First-principles data

Calculations on a free-standing (210) film of 8 cation layers cut from antipolar orthorhombic (Pbca) Hf0.5Zr0.5O2 (indexed on a 10.0 × 5.2 × 5.1 Å cell, Hf and Zr in alternate planes, bare) with r2SCAN+rVV10 (remark: not checked against measurements) yield a mean cation Bader charge in cation layer 7 (counted from the face with the higher vacuum level) of 2.65 e and a mean cation Bader charge in cation layer 8 (counted from the face with the higher vacuum level) of 2.58 e. With r2SCAN+rVV10, we obtain for a free-standing (101) film of 8 cation layers cut from polar orthorhombic (Pca21) ZrO2 (polar axis c, with 3 HF taken up on each face per 37 Å² cell) (remark: not checked against measurements; it may have no barrier to the lower form; only metastable) a mean cation Bader charge in cation layer 7 (counted from the polarization's positive face) of 2.71 e and a mean cation Bader charge in cation layer 8 (counted from the polarization's positive face) of 2.73 e. With r2SCAN+rVV10, we obtain for an isolated AlN(0001) slab of 7 cation planes built from the P6_3mc wurtzite phase (2×2 lateral cell of 33 Å², positive face decorated with OH⁻ and negative face with H⁺, 3 per face per cell) (remark: not checked against measurements) a mean cation Bader charge in cation layer 7 (counted from the polarization's positive face) of 2.41 e. With r2SCAN+rVV10, we obtain for a slab model of the orthorhombic Pca21 HfO$_2$ (101) surface (free-standing, 8 cation layers) (ε$_{biaxial}$ = -3%, 1 OH⁻(ads) on P+ and 1 H⁺(ads) on P− per cell of area 34 Å², polar axis ∥ [001]) (remark: not checked against measurements) a mean cation Bader charge in cation layer 7 (counted from the polarization's positive face) of 2.64 e and a mean cation Bader charge in cation layer 8 (counted from the polarization's positive face) of 2.59 e.